1. HfZrO4 (Pc), N on O's site next to Sr on Hf's site, polar orthorhombic phase, Hf and Zr in alternate (001) planes, charge +1, at a 3-fold site of O, C1 symmetry: HSE06 at r²SCAN's lattice average distance between the defect N atom and 2 neighboring O atoms 1.442 Å